With DFT-r2SCAN, we obtain for SrHfIrAl (space group F-43m) a computed bandgap energy of 0.90 eV.

Calculations on ZnN2F2 (space group C2/m) (under an applied pressure of 1 GPa) with HSE06+D3(BJ) (remark: doubtful) yield a computed bandgap energy of 7.40 eV.

Calculations on hexagonal-diamond Ge (space group P6_3/mmc) (-2% uniaxial deformation along [1-100]) with rSCAN (remark: doubtful: the gap is so narrow that the bands may be crossed or inverted) yield a computed bandgap energy of 0.05 eV.

Calculations on GaAl4Sb2N3 (space group C2) with DFT-HSE06 yield a computed bandgap energy of 0.00 eV.

With PBE0, we obtain for Pb2Zn3S2Se3 (space group R3m) (at the lattice parameters of Hg2Zn3S2Se3) a computed bandgap energy of 1.84 eV.

Calculations on SrZrAsPO8 (space group Cm) with DD-r2SCANH+SOC yield a computed bandgap energy of 7.64 eV.

Calculations on Fe3PdB2 (space group Fmm2) with HISS yield a computed bandgap energy of 0.00 eV.

Calculations on ScCu5 (space group F-43m) with SCAN yield a computed bandgap energy of 0.00 eV.